{"compound": "ordered Ta₀.₅Nb₀.₅Rh₂Al₃", "space_group": "I4/mmm", "method": "DFT-PBEsol", "bulk modulus B [GPa]": 189}
{"compound": "MgZr₃N", "space_group": "Pmmm", "method": "DFT-PBEsol", "electron-phonon resistivity at 300 K [μΩ-cm]": 31.6}
{"compound": "CaRhGeSi₂", "space_group": "I4mm", "method": "PET-OMat-S (machine-learned potential)", "lowest Γ-point phonon frequency excluding acoustic modes (imaginary reported as negative) [cm^-1]": 112.2}
{"compound": "Hf₃TiIn", "space_group": "Imm2", "system": "+3% strain along the [100] axis, no transverse cell relaxation", "method": "MACE-MPA-0 (machine-learned potential)", "total energy per atom referenced to zero strain [meV per atom]": 7.912, "σ (uniaxial, tension positive) [GPa]": 3.733}
{"compound": "Na₂Cu₂ZrTe₄", "space_group": "C2/m", "method": "MACE-MPA-0 (machine-learned potential)", "cell volume per atom [Å3/atom]": 26.1}
{"compound": "KBiF₄", "space_group": "I4₁/amd", "method": "DFT-HSE06", "average electron effective mass [m_e]": 1.09}
{"compound": "TaSi2", "space_group": "Fddd", "system": "+6.75% shear strain between [100] and [001]", "method": "SCAN", "electronic DOS in a window of about ±0.2 eV centered on the Fermi energy [states/eV per atom]": 0.272}
{"compound": "Sr₂LuAsO₆", "space_group": "C2/m", "method": "MS0", "cell volume per atom [Å3/atom]": 12.8}
{"compound": "IrGe", "space_group": "P6₃/mmc", "system": "lattice parameters set to IrSn values", "method": "DFT-PBEsol", "electronic DOS in a window of about ±0.2 eV centered on the Fermi energy [states/eV per atom]": 0.534, "mean magnitude of the group velocity on the Fermi surface [10⁵ m/s]": 5.714}
{"compound": "La₂ZnNiO₆", "space_group": "R3̄", "method": "DFT-r2SCAN", "remark": "without LO-TO splitting", "highest optical phonon frequency at Γ [cm^-1]": 659}
{"compound": "Cu2CdTiS4", "space_group": "I-42m", "method": "DFT-r2SCAN", "formation enthalpy [eV/atom]": -0.88}
{"compound": "Sr2As2O2TeSe2", "space_group": "C2/m", "method": "PBEsol+D3(BJ)", "remark": "doubtful: it includes the strain energy of another functional's geometry", "Sr₂As₂O₂Te₃–Sr₂As₂O₂Se₃ mixing energy (C2/m endmembers as reference) [meV per atom]": 24.11}